[DD-RSH-CAM] MgSe₄Zn₃ [P-43m], point defect Liᵢ, chemically ordered alloy (remark: this charge state isn't settled): Li–Se nearest-neighbour bond length for charge +1 = 2.43 Å